DFT results

At the r2SCAN level, v_Al–H_i in rhombohedral LAO [R-3c, No. 167] (charge state -2) shows a 4-atom average of the La net atomic charge (Bader) at 3.4 Å from the defect center of 2.14 e, a Bader charge on a single Al atom at 3.9 Å from the defect centre of 2.51 e and a Bader charge on a single Al atom at 4.3 Å from the defect centre of 2.51 e.
According to r2SCAN, an excess La atom in non-crystalline HfSiO4 (charge state +3, averaged over the lowest-energy site in each cell) (remark: a learned potential made the glass) has a Q_B(La) of 2.29 e and a total spin moment of the cell of 0.0 Bohr magnetons.
According to r2SCAN, the point defect La_Ti in TiN (titanium nitride) [Fm-3m, No. 225] has a net Bader charge of lanthanum of 1.51 e, a La site moment, m(La) of 0 Bohr magnetons, a relaxation volume of 16.8 Å^3 and a shortest La-N interatomic distance of 2.33 Å.